With GGA-PBE, we obtain for ThCo2Si2 (I4/mmm) a net magnetization of 0.22 μB per atom.
With LDA, we obtain for Na13Ca2U2P3 (R-3m) (compare: mixture) a LDA equilibrium volume of 31.39 Å³ per atom, a LDA-calculated formation enthalpy ΔHf at 0 K of -0.276 eV/atom and a largest atomic magnetic moment in the local density approximation of 1.27 μB.
Calculations on KNaMnI4 (P-4) with r²SCAN yield an enthalpy of formation of -1.24 eV/atom.
Calculations on Al2SiCN2 (R3m) with HSE yield a computed electronic band gap of 2.72 eV.
With r²SCAN, we obtain for MnCo2 (I4/mmm) a net magnetization of 2.32 μB per atom.
With r²SCAN+U, we obtain for Cd2Ga3CrO8 (R-3m) a transport spin polarization for the optimal current direction of 0.0 %, a max. AM spin splitting of 0.00 eV and a mean altermagnetic band splitting of 0.000 eV.
Calculations on SiH3I (P21/c) with r²SCAN+D3 yield a net magnetization of 0.00 μB per atom.
With HSE, we obtain for beryllium carbonate (P-6) a computed electronic band gap of 6.49 eV.